r2SCAN meta-GGA predicts that low-temperature orthorhombic NaCN (No. 59) has a formation energy per atom of -0.35 eV per atom. Experiment gives NaCN (Fm-3m) a formation enthalpy of -87.5 kJ/mol, or -0.302 eV/atom (298 K). GGA-PBEsol predicts that BeZnTe2 (No. 8) has a formation energy per atom of -0.36 eV per atom. vdW-DF3-opt1 gives ZnTiIrGa (No. 216) a formation energy per atom of -0.50 eV per atom. DFT-LDA predicts that Zr3TiV4Ge4 (No. 107) (remark: doubtful: it includes the strain energy of another functional's geometry) has a formation energy per atom of -0.68 eV per atom. RPA@r2SCAN predicts that BaPtSn3 (No. 107) has a formation energy per atom of -0.73 eV per atom. PET-MAD-S 1.6 (machine-learned potential) predicts that Ta3MoC4 (Pmmm) has a formation energy per atom of -0.53 eV per atom. optB88-vdW gives VMnIrNi (Pmmm) (remark: doubtful: it includes the strain energy of another functional's geometry) a formation energy per atom of -0.32 eV per atom. r2SCAN meta-GGA gives Ti2Ir2BiSb (No. 115) a formation energy per atom of -0.75 eV per atom.